At the one-shot HSE06 on r2SCAN+rVV10 orbitals and geometries level, a slab model of the monoclinic Hf0.5Zr0.5O2 (011) surface (P21/c, free-standing, 8 cation layers) (alternating planes of hafnium and zirconium, uptake of 3 H2O per 38 Å² cell on each face) (remark: not checked against measurements; sensitive to the arrangement of H) shows an IP − IP_bare (each from the bulk valence band edge and averaged over both faces) of -0.37 eV.
At the one-shot HSE06 on r2SCAN+rVV10 orbitals and geometries level, a slab model of the monoclinic ZrO2 (001) surface (P21/c, free-standing, 6 cation layers) (after replacement of 2 O with 2 NH per 27 Å² on each of the two surfaces) (remark: not checked against measurements; sensitive to the arrangement of H) shows an IP − IP_bare (each from the bulk valence band edge and averaged over both faces) of -1.72 eV.
According to one-shot HSE06 on r2SCAN+rVV10 orbitals and geometries, free-standing rs-MgO(100) (bulk space group Fm-3m, thickness of 8 cation layers) (cell: 2×2, cell area: 35 Å², HF uptake: 2 per face per cell) (remark: not checked against measurements; sensitive to the arrangement of H) has an IP − IP_bare (each from the bulk valence band edge and averaged over both faces) of 1.12 eV.
According to one-shot HSE06 on r2SCAN+rVV10 orbitals and geometries, a free-standing (110) film of 6 cation layers cut from tetragonal (P42/nmc) HfO2 (indexed on a 3.6 × 3.6 × 5.2 Å cell, with 2 × (O replaced by NH) on each face per 26 Å² cell) (remark: not checked against measurements; it may have no barrier to the lower form; the bare film was held to its symmetry; sensitive to the arrangement of H; only metastable) has an IP − IP_bare (each from the bulk valence band edge and averaged over both faces) of -1.75 eV.
According to one-shot HSE06 on r2SCAN+rVV10 orbitals and geometries, an unsupported (01-12) slab of corundum-type α-Al2O3 (space group R-3c) containing 8 cation layers (Miller indices referred to a 4.8 × 4.8 × 13.0 Å cell, 1 H2O adsorbed per 24 Å² surface cell on each side) (remark: not checked against measurements; sensitive to the arrangement of H) has an IP − IP_bare (each from the bulk valence band edge and averaged over both faces) of -0.24 eV.
According to one-shot HSE06 on r2SCAN+rVV10 orbitals and geometries, an unsupported (101) slab of rutile TiO2 (space group P42/mnm) containing 6 cation layers (cell: 2×1, cell area: 50 Å², H2O uptake: 1 per face per cell) (remark: not checked against measurements; sensitive to the arrangement of H) has an IP − IP_bare (each from the bulk valence band edge and averaged over both faces) of -0.47 eV.
At the one-shot HSE06 on r2SCAN+rVV10 orbitals and geometries level, an unsupported (110) slab of rutile GeO2 (space group P42/mnm) containing 4 cation layers (cell: 2×1, cell area: 36 Å², NH3 uptake: 1 per face per cell) (remark: not checked against measurements; sensitive to the arrangement of H) shows an IP − IP_bare (each from the bulk valence band edge and averaged over both faces) of -2.66 eV.
According to one-shot HSE06 on r2SCAN+rVV10 orbitals and geometries, a free-standing (110) film of 10 cation layers cut from zinc blende (F-43m) AlN (Miller indices referred to a 4.4 × 4.4 × 4.4 Å cell, 2×2 surface cell, 3 H2O adsorbed per 54 Å² cell on each surface) (remark: not checked against measurements; sensitive to the arrangement of H) has an IP − IP_bare (each from the bulk valence band edge and averaged over both faces) of 0.07 eV.